Calculated properties

## LaNiAu2 in Cmcm, (001) surface, 15.0 Å film
vdW-DF-C09 results
density of electronic states g(E) within roughly 0.2 eV on either side of the Fermi level: 0.484 states/eV per atom

## Zn3Ni2Y in P6/mmm, hexagonal, Lu-on-Y substitution, 1 out of 6
HSE06 results
density of electronic states g(E) within roughly 0.4 eV on either side of the Fermi level: 0.446 states/eV per atom

## La2PoH4 in R-3m, rhombohedral, neutral missing H atom (10-fold site), calculated in a cell of 49 atoms
PBEsol results
net spin magnetization integrated over the cell: 1 μ_B
largest atomic spin magnetic moment: 0.051 μ_B

## VTaO4 in P21/c, (010) surface, 7.0 Å film
r²SCAN results
largest atomic spin magnetic moment: 1.670 μ_B

## NaOsO3 in Pnma, (001) surface, 10.6 Å film
r²SCAN results
density of electronic states g(E) within roughly 0.2 eV on either side of the Fermi level: 0.404 states/eV per atom

## NiMgP2O7 in C2, monoclinic
HSE06 results
calculated largest gap near E_F: 5.407 eV
calculated energy separation between the highest filled and lowest empty states: 5.407 eV
largest atomic spin magnetic moment: 1.775 μ_B

## GaMnGe in P4/nmm, tetragonal
r²SCAN results
cell volume per atom: 16 Å^3/atom

## Pt9Zr2Y in P4/mmm, tetragonal
r²SCAN+SOC results
density of electronic states g(E) within roughly 0.4 eV on either side of the Fermi level: 0.363 states/eV per atom

## Cu3AsSSe3 in Cm, monoclinic, Ge-on-As substitution, 1 out of 4
r²SCAN+SOC results
density of electronic states g(E) within roughly 0.4 eV on either side of the Fermi level: 0.352 states/eV per atom

## Pt4MoW, (110)-cut slab, thickness ≈ 8 Å, Ti substituted for the outermost Mo
HSE12s results
work function φ: 4.8 eV

## Sc3Ru2Co in P4/mmm
MACE-MPA-0 (machine-learned potential) results
bulk modulus B_0: 136 GPa

## AuLaS2(010) surface in C2/m, monoclinic, film thickness 11.5 Å
r²SCAN results
mean distance to the closest neighbouring atom: 2.427 Å
film thickness t from the outermost nuclear positions: 9.239 Å
shortest interatomic distance: 2.277 Å

## BiIn2LiSe2 in I-4m2, tetragonal
PBEsol results
stiffness matrix element C44: 17.63 GPa
isotropic Poisson ratio (VRH): 0.322
longitudinal wave speed c_L in a polycrystal: 2.961 km/s
transverse acoustic velocity v_T in polycrystalline form: 1.519 km/s
θ_D from the mean sound velocity: 164.1 K

## GaZrSe(100) surface in P4/nmm, tetragonal, film thickness 5.5 Å
v2-sregTM results
work function φ: 4.1 eV

## GaIn7As7Sb in Cm, monoclinic, Zn-on-In substitution (site 1 of 5), 1 out of 14
PBEsol results
substitutional energy: 0.4 eV

## Nb2TaGe6 in C222, orthorhombic
r²SCAN results
ΔE_f: -0.3 eV per atom

## GaRh7 in Fm-3m, cubic, Zn-on-Ga substitution, 1 out of 4
r²SCAN results
density of electronic states g(E) within roughly 0.4 eV on either side of the Fermi level: 0.987 states/eV per atom

## In2Ga2S3Se3 in C2
HSE06 results
remark: doubtful
calculated E_g (direct): 0.782 eV

## ZrV2O7 in Pa-3, Ga substituting for Zr, 1 in 4
PBEsol results
remark: doubtful: the cell isn't fully relaxed
net spin magnetization integrated over the cell: 1 μ_B
largest atomic spin magnetic moment: 0.087 μ_B

## 2H-Au(11-20) surface, film thickness 7.1 Å
HSE06 results
remark: doubtful
density of electronic states g(E) within roughly 0.2 eV on either side of the Fermi level: 0.198 states/eV per atom

## Al3In2As3Sb2 in Imm2, orthorhombic, Te-on-Sb substitution (next to 4 Al), 1 out of 10
HSE06 results
calculated largest gap near E_F: 0.883 eV
calculated energy separation between the highest filled and lowest empty states: 0.000 eV

## Bi2In3Sr2(100) surface in C2/m, monoclinic, film thickness 16.8 Å
MS1 results
work function φ: 3.4 eV

## ZrZn2Ge2(100) surface in Cmcm, orthorhombic, film thickness 7.6 Å
r²SCAN+D3(BJ)-ATM results
calculated energy band gap: 0.0 eV

## MnNaCl3(10-11) surface in R-3, rhombohedral, film thickness 5.4 Å
HSE06 results
mean distance to the closest neighbouring atom: 2.471 Å
film thickness t from the outermost nuclear positions: 4.478 Å
shortest interatomic distance: 2.358 Å